First-principles data

compound; space group; system; functional; remark; d_min(Sc–O), q = +3 [Å]; off-centre displacement of the Sc atom at charge +3 [Å]; d_min(Sc–O), q = -1 [Å]; off-centre displacement of the Sc atom at charge -1 [Å]
PZT 50/50; R3m; substitutional scandium impurity at the zirconium site; HSE06; this charge state isn't settled; 1.99; 0.34; 2.02; 0.10